DFT results

r2SCAN gives the (40-1) surface of Na2Ge3P3 (C2/m) a surface energy γ of 0.37 J m⁻². r2SCAN gives the (001) surface of Sr3LaO4 (I4/mmm) a surface energy γ of 0.53 J m⁻². r²SCAN+rVV10 predicts that the (31-3) surface of K2Ge2Se3 (C2/m) has a surface energy γ of 0.28 J m⁻². r2SCAN predicts that the (010) surface of ZnBeTe2 (Pna2_1) has a surface energy γ of 0.32 J m⁻². r2SCAN gives the (11-21) surface of Ba2MgF6 (P-3m1) a surface energy γ of 0.64 J m⁻². r2SCAN gives the (021) surface of Cs2RbHf3Ge3SbO16 (Cm) a surface energy γ of 0.81 J m⁻². r2SCAN gives the (912) surface of Zn3Be2S5 (Cm) a surface energy γ of 0.57 J m⁻². r2SCAN gives the (010) surface of V3W6Mo2 (C2/m) a surface energy γ of 3.33 J m⁻².